Computed values

formula, space group, case, experimental value, functional, computed band gap [eV]
rhombohedral Sb2S3 (antimony trisulfide), "R-3c, No. 167", at 1.5 GPa, Sb2S3 (Pnma) at ambient pressure: band gap 1.7 eV (0 K), HSE06 hybrid DFT, 1.53